DFT results

Al6Re (space group Cmcm), 0.2 at.% excess Re by RPBE + dilute-defect thermodynamics (remark: the same calculation in r2SCAN missed its lab check on diffusion in compounds; a lower path may exist; may depend on the cell's size) -> effective diffusion activation energy parallel to c at 300 °C, divacancy mechanism, including formation and migration terms 5.71 eV